Calculated properties

At the HSE06 on r2SCAN+rVV10 geometries level, Pca2₁ HfO<sub>2</sub> with 6.25% Sm on cation sites, compensated by vacancies on 1.56% of O sites (zero stress, one Hf<sub>30</sub>Sm<sub>2</sub>O<sub>63</sub> SQS supercell, coherent switching, oxygen moving across the cation planes, Pbcm pathway) (remark: 4f levels left out) shows a computed band gap E<sub>g</sub> (at the transition state) of 4.9 eV.

According to harmonic transition-state theory on r2SCAN+rVV10//rev-vdW-DF2, Si<sub>2</sub>H<sub>6</sub>* → 2 SiH<sub>3</sub>* on Cl-precovered Rh(111) (6.0 Cl/nm²) (1.01 nm² surface supercell) (remark: the same calculation in rev-vdW-DF2 missed its lab check on clean surfaces' barriers; a bond is so stretched that an adsorbate may be little more than its pieces; an adsorbed state may be short-lived; the path may rise further; only an estimate, as no saddle converged; the slab's lower magnetic state isn't used; further bonds break past the saddle) has a log10 of the backward rate constant in site⁻¹ s⁻¹ at 300 °C and unit coverages of -20.9.

According to PBEsol ΔSCF on r2SCAN+rVV10 geometries, a surface Al atom (bonded to 6 O; 1.7 Å below the surface's top heavy atom; one of 10 alike) of clean α-Al<sub>2</sub>O<sub>3</sub>(1-102) surface (remark: its calibration, in a metal, may not carry over) has an Al 2p3/2 binding energy (referenced to the vacuum level, calibrated to one measured line) of 79.15 eV.

At the r2SCAN on HSE06 geometries level, Ge replacing Hf in hafnium(IV) silicate [I4<sub>1</sub>/amd] (charge -1, spin 1/2, about C2v symmetry, nucleus: Hf with 8 O at 2.10 to 2.26 Å, 6.59 Å from the atom with the most spin, mean of 4 alike) (remark: this charge is never the stable one) shows a site spin magnetisation (Voronoi-cell integration) of 0.001 electrons.